According to DFT (PBEsol), HfTiV2O8 (Cm) has a lattice constant a of 12.40 Å, a lattice constant b of 3.777 Å, a lattice constant c of 6.545 Å, a density of 5.178 g/cm³, a mean distance to the nearest neighbour of 1.845 Å and a β of the conventional cell of 107.3 °.
At the PW91 level, HfMoCN (P-6) (at 12 GPa) shows a volume of 11.6 Å³ per atom.